Compound & System & Theory & Wiberg bond order of the Sb–Cl bond & Lowest Sb–OH WBI & Sb–OH Wiberg bond order (highest value) \\
\hline
SbCl(OH)5⁻ (aq) & octahedral structure, 2S + 1 = 1 & ωB97M-V/SMD//B3LYP-D4 with no outer waters & 0.52 & 0.57 & 0.59 \\